First-principles data

Zn4SeSTe2 in Fmm2 by Stillinger-Weber (force field) → mean atomic volume 24.9 A^3/atom
CuAgGa4As2Te4 in C222 by hybrid DFT (HSE06) → theoretical E_g 0.71 eV
La3Cu4Al4 in I-43m by SevenNet-l3i5 (machine-learned potential) (remark: without LO-TO splitting) → highest optical phonon frequency at Γ 374 1/cm
Bi2Si3O9 in P63/m, +2.4% uniaxial strain along [1-100] by AM05 → theoretical E_g 3.57 eV
Zn4STe3 in P3m1 by vdW-DF-cx → hole effective mass (harmonic mean over directions) 0.253 m_e
TiSn2S3Se3 in R3, -1% uniaxial strain along [11-20] by rev-vdW-DF2 → strain energy E_s 0.667 meV per atom, uniaxial normal stress (compression negative) -0.842 GPa
CH2ClI in Pna21, -1% biaxial strain in the (001) plane by rVV10 → hole effective mass (harmonic mean over directions) 2.531 m_e, strain energy E_s 0.109 meV per atom, ⟨σ_∥⟩ (tension positive) -0.079 GPa
SrCu2GeSe4 in P3221 by DFT (PBEsol) → effective mass of electrons 0.08 m_e